DFT results

monoclinic HfO$_{2}$ (space group P2$_{1}$/c, No. 14), defect pair of a F dopant on an O site and a La dopant on a Hf site, charge -1, spin 1/2, on the O site with 3 Hf at a mean 2.08 Å, about C1 symmetry, nucleus: O with 4 Hf at 2.12 to 2.29 Å, 2.12 Å from the atom with the most spin | DD-PBE0 on HSE06 geometries (remark: this charge is never the stable one) | Fermi contact hyperfine coupling a$_{iso}$ of ¹⁷O -3.84 MHz | anisotropic ¹⁷O hyperfine coupling constant b (A∥ = a + 2b) -7.16 MHz | ¹⁷O quadrupole coupling constant 0.36 MHz | local spin population from Voronoi analysis 0.089 electrons
monoclinic ZrO$_{2}$ (space group P2$_{1}$/c, No. 14), defect pair of a Hf dopant on a Zr site and a Mg dopant on a Zr site, charge -1, spin 1/2, about C1 symmetry, nucleus: O with 1 Hf at 2.05 Å and 2 Zr at 2.08 to 2.21 Å, 2.68 Å from the atom with the most spin | PBEsol on HSE06 geometries (remark: this charge is never the stable one) | Fermi contact hyperfine coupling a$_{iso}$ of ¹⁷O -8.55 MHz | anisotropic ¹⁷O hyperfine coupling constant b (A∥ = a + 2b) -13.9 MHz | local spin population from Voronoi analysis 0.089 electrons
theta-Al$_{2}$O$_{3}$, defect pair of a N dopant on an O site and a N dopant on an O site, charge +1, spin 1/2, on the O site with 3 Al at a mean 1.79 Å and the O site with 3 Al at a mean 1.79 Å, about C2h symmetry, nucleus: O with 3 Al at 1.75 to 1.89 Å, 2.98 Å from the atom with the most spin, mean of 4 alike | DD-PBE0 on HSE06 geometries (remark: this charge is never the stable one) | Fermi contact hyperfine coupling a$_{iso}$ of ¹⁷O -3.96 MHz | anisotropic ¹⁷O hyperfine coupling constant b (A∥ = a + 2b) -1.89 MHz | ¹⁷O quadrupole coupling constant 4.34 MHz | local spin population from Voronoi analysis 0.009 electrons
MgO (space group Fm-3m), Ti on Mg's site next to interstitial H, charge 0, spin 1/2, about Cs symmetry, nucleus: O with 5 Mg at 2.11 to 2.14 Å and 1 Ti at 2.15 Å, 2.15 Å from the atom with the most spin, mean of 2 alike | HSE06 | Fermi contact hyperfine coupling a$_{iso}$ of ¹⁷O 1.39 MHz | anisotropic ¹⁷O hyperfine coupling constant b (A∥ = a + 2b) -1.56 MHz | ¹⁷O quadrupole coupling constant -0.62 MHz | electric field gradient asymmetry parameter 0.87 | local spin population from Voronoi analysis 0.011 electrons
HfZrO4 (space group Pc), Ta on Hf's site, polar orthorhombic phase, Hf and Zr in alternate (001) planes, charge 0, spin 1/2, about C1 symmetry, nucleus: O with 1 Ta at 2.09 Å, 2 Zr at 2.14 to 2.25 Å and 1 Hf at 2.28 Å, 2.09 Å from the atom with the most spin | PBEsol on HSE06 geometries | Fermi contact hyperfine coupling a$_{iso}$ of ¹⁷O 2.07 MHz | anisotropic ¹⁷O hyperfine coupling constant b (A∥ = a + 2b) -1.94 MHz | ¹⁷O quadrupole coupling constant -1.58 MHz | local spin population from Voronoi analysis 0.022 electrons
monoclinic Ga$_{2}$O$_{3}$, K dopant on a Ga site, charge +1, spin 3/2, on the Ga site with 4 O at a mean 1.84 Å, about C1 symmetry, nucleus: O with 3 Ga at 1.86 to 1.99 Å, 5.31 Å from the atom with the most spin | PBEsol on HSE06 geometries (remark: a lower, rearranged state exists) | Fermi contact hyperfine coupling a$_{iso}$ of ¹⁷O -9.14 MHz | anisotropic ¹⁷O hyperfine coupling constant b (A∥ = a + 2b) -17.6 MHz | ¹⁷O quadrupole coupling constant 2.51 MHz | local spin population from Voronoi analysis 0.334 electrons
cubic Y$_{2}$O$_{3}$, defect pair of a Ca dopant on an Y site and a Si dopant on an Y site, charge -1, spin 1/2, on the Y site with 6 O at a mean 2.28 Å and the Y site with 6 O at a mean 2.28 Å, about C1 symmetry, nucleus: O with 4 Y at 2.21 to 2.30 Å, 4.18 Å from the atom with the most spin | r²SCAN on HSE06 geometries (remark: this charge is never the stable one; in a test radical the isotropic part was over 25% off the all-electron value) | Fermi contact hyperfine coupling a$_{iso}$ of ¹⁷O -16.0 MHz | anisotropic ¹⁷O hyperfine coupling constant b (A∥ = a + 2b) -3.04 MHz
zircon (ZrSiO$_{4}$), P dopant on a Si site, charge 0, spin 1/2, about Cs symmetry, nucleus: O with 1 P at 1.52 Å and 2 Zr at 2.28 to 2.31 Å, 2.28 Å from the atom with the most spin | PBEsol on HSE06 geometries (remark: this charge is never the stable one; not a gapped ground state in this method) | Fermi contact hyperfine coupling a$_{iso}$ of ¹⁷O 4.92 MHz | anisotropic ¹⁷O hyperfine coupling constant b (A∥ = a + 2b) -0.15 MHz | ¹⁷O quadrupole coupling constant -4.91 MHz | local spin population from Voronoi analysis 0.024 electrons